formation of [Fe(C5HF6O2)(H2O)4]²⁺ and 2 H2O from [Fe(H2O)6]³⁺ and C5HF6O2⁻ in aqueous solution, ligand, in any protonation state: hexafluoroacetylacetonate by ωB97M-V/SMD//B3LYP-D4 with no outer waters (remark: this method missed its lab check; the method's mean absolute error on like measurements is 8.1 log units) → log K for binding at 25 °C 12.2, ΔrG° at 25 °C -69.7 kJ/mol
LiAl3 [No. 221], Li antisite on the Al site (Li_Al) by PBEsol + defect scattering theory (remark: not checked against measurements) → dilute-limit defect resistivity per at.% 2.90 μΩ cm per at.%